chalcopyrite silver gallium telluride, (110) slab / DFT (r2SCAN) / surface energy 0.28 J/m²